Simulation summary

formula & symmetry & functional & result \\
\hline
Ag2AuZn3 & Fmmm & r2SCAN & mean net atomic charge of Ag from Bader analysis -0.06 e; mean net atomic charge of Au from Bader analysis -0.64 e; mean net atomic charge of Zn from Bader analysis 0.25 e \\
BaAgGa2Al & I-4m2 & r2SCAN & bare conduction-electron plasma energy Ep 4.74 eV; minimum unscreened ħω_p over polarizations 4.69 eV; first (lowest) plasmon energy 11.66 eV; solar absorptance of an opaque sample 43 %; VLT (10 nm film) 21 %; hyperbolic bandwidth 0.00 eV \\